Calculated properties

Crystal  Symmetry  Functional  Density [g/cm³]  Energy above competing phases [meV/atom]  Cohesive energy [eV/atom]
tetragonal CuNaO  I4/mmm  r²SCAN  3.81  -50  3.71